When alpha-tungsten carbide (uniaxial strain ∥ [0001]: -1.2%) is calculated with r²SCAN, the density of states within about 0.2 eV of the Fermi level is 0.138 states/eV per atom, the energy relative to the unstrained cell is 4.547 meV/atom and the uniaxial stress, positive in tension is -11.62 GPa.
When Mo2AsN in P-6m2, hexagonal is calculated with PBEsol, the elastic Debye temperature is 550.6 K.
When ordered Ca0.25Ba0.75 in Pm-3m, cubic is calculated with PBEsol, the volume is 54.2 Å³/atom.
When hexagonal InGaO3 in P63/mmc is calculated with PET-OMat-S (machine-learned potential) (remark: without LO-TO splitting), the highest zone-center phonon is 627 cm-1.
When hexagonal vanadium diboride (uniaxial strain ∥ [11-20]: +1.5%, transverse dimensions constant) is calculated with PBEsol, the mean distance to the nearest neighbour is 1.910 Å, the shortest distance from V to its first shell of neighbours is 2.277 Å and the longest distance from V to its first shell of neighbours is 2.294 Å.
We ran PBE on HgZn2SSe2 in I-4m2, tetragonal (remark: without LO-TO splitting) and found that its highest zone-center phonon is 266 cm-1.
When KLiTe in P4/nmm, tetragonal (at 2 GPa) is calculated with rev-vdW-DF2 (remark: doubtful), the hole mass (harmonic mean over directions) is 0.604 m_e.
We ran PBEsol on InBN2 in P-4m2, tetragonal (remark: doubtful) and found that its static dielectric constant is 18.0.